First-principles data

According to r²SCAN with spin–orbit coupling, Ti2Co3Ge (P63/mmc) has a MAE per unit volume of 0.10 MJ/m³ and an E_MAE of 0.0098 meV per magnetic atom.

At the r²SCAN level, SnHfS₂ (R3̄m) shows a visible light transmittance of a 10 nm film of 51 %.

At the r²SCAN with HSE06 band edges level, the Nb_Zr defect in Zr₃GeO₈ (I4̄2m) (Wyckoff position 2a (0, 0, 0)) shows a transition level ε(0/−1) measured down from the CBM of 0.80 eV.

At the r²SCAN+rVV10 level, 197Au Mössbauer spectroscopy of Bi₄AuPd (P2₁/c) shows a quadrupole splitting (QS) at the Au site of 0.12 mm/s.

According to r²SCAN+rVV10, AuAg₂GeTe₄ (I4̄2m) has an electric field gradient Vzz at Au of 4.79 ×10²¹ V/m², an Au quadrupolar asymmetry parameter ηQ of 0.00, a modulus of the gold nuclear quadrupole coupling e²Qq/h of 63.4 MHz and a highest-frequency Au NQR line of 31.7 MHz.

At the r²SCAN level, CsPuSF2 (Cmcm) shows a S quadrupolar asymmetry parameter ηQ of 0.13.

According to r²SCAN with spin–orbit coupling, Ir₂YO₆ (P3̄1m) has a μ_orb of O (spins ∥ c) of 0.025 Bohr magnetons and an orbital moment μL of O with magnetisation parallel to [1 1̄ 0] of 0.030 Bohr magnetons.

At the r²SCAN+rVV10 level, InMgCuTe₃ (Cm) shows a r.m.s. amplitude of vibration of copper parallel to the a axis at 298 K of 0.150 angstrom, an rms displacement of Cu along the b axis at 298 K of 0.139 angstrom, a root mean square atomic displacement (Cu, ∥ c, 298 K) of 0.152 angstrom, a r.m.s. amplitude of vibration of magnesium parallel to the a axis at 298 K of 0.133 angstrom, an rms displacement of Mg along the b axis at 298 K of 0.142 angstrom and a root mean square atomic displacement (Mg, ∥ c, 298 K) of 0.137 angstrom.

According to r²SCAN+rVV10, Na3Bi3PaTe8 (R-3m) has a Bader volume averaged over Na sites of 10.3 Å3, a Bader volume averaged over Bi sites of 26.2 Å3, a Bader volume averaged over Pa sites of 23.6 Å3 and a Bader volume averaged over Te sites of 47.3 Å3.

At the r²SCAN with spin–orbit coupling level, ordered Hf₁.₅Ti₁.₅In (Immm) shows a MAE per unit volume of 0.11 MJ/m³ and an E_MAE of 0.037 meV per magnetic atom.

At the r²SCAN with spin–orbit coupling level, conduction electrons in La₂SiO₅ (C2/c) shows a Seebeck coefficient S at T = 300 K and doping concentration 1e+21 cm⁻³ of -1 uV/K.

According to r²SCAN, Ga₂CuIr (Cmme) has an electric field gradient Vzz at Ir of -7.69 ×10²¹ V/m², an Ir quadrupolar asymmetry parameter ηQ of 0.06, a modulus of the iridium nuclear quadrupole coupling e²Qq/h of 152 MHz and a highest-frequency Ir NQR line of 75.9 MHz.